| Crystal | Space group | Theory | net magnetization [μB per atom] |
|---|---|---|---|
| HgCdAsBr | Pmc2₁, #26 | r2SCAN+rVV10 | 0.00 |
| BaCuZn₂ | R-3m, #166 | PBEsol | 0.00 |
| alpha-Bi2O3 | P21/c | r2SCAN+rVV10 | 0.00 |
| sodium selenate | Fddd, #70 | r2SCAN+rVV10 | 0.00 |
| BaCu₂O₄ | P4/mnc, #128 | r2SCAN+U | 0.00 |
| TiZn₃Si | P4/nmm, #129 | r2SCAN | 0.00 |
| KZn₂ScO₄ | R-3m, #166 | r2SCAN | 0.00 |
| germanium selenide | Cmcm, #63 | r2SCAN+rVV10 | 0.00 |
| BeSi4C4 | R3m | r2SCAN | 0.00 |
| Cs₂ZnHfTe₄ | C2/c, #15 | r2SCAN+rVV10 | 0.00 |
| Li₂BaMo₂O₈ | C2/c, #15 | r2SCAN | 0.00 |
| Ca3LaV4O12 | Im-3 | r2SCAN | 0.00 |